Compound  Symmetry  Theory  Remark  Energy relative to the composition-weighted average of Ge₃N₄ and Si₃N₄ in their Fd3̄m forms [meV per atom]
Si2GeN4  Imma  PBE+D3  doubtful: it includes the strain energy of another functional's geometry  70.46
Si5GeN8  R-3m  PBE+D3  doubtful: it includes the strain energy of another functional's geometry  41.70
ordered Si₀.₅Ge₂.₅N₄  R3̄m, #166  rSCAN  doubtful: it includes the strain energy of another functional's geometry  2.165
spinel SiGe₂N₄  -  PBE+D3  doubtful: it includes the strain energy of another functional's geometry  94.04
Si3Ge3N8  R-3m  PBE0  doubtful: it includes the strain energy of another functional's geometry  81.36